HSE06 run on BaSO4 (F-43m) finished: calculated smallest valence-to-conduction band separation at the same k-point = 6.16 eV, calculated electronic band gap Eg with SOC included = 6.15 eV
r²SCAN run on LiMnSi (P4/nmm) finished: bulk modulus B = 57 GPa
r2SCAN+rVV10 run on orthorhombic molybdenum trioxide finished: G = 49 GPa, modulus of elasticity in tension = 116 GPa
diffusion Monte Carlo on cohesion (with LDA's fixed nodes) run on SeI2O6 (C2/c) finished: DMC cohesive energy = 2.61 eV atom⁻¹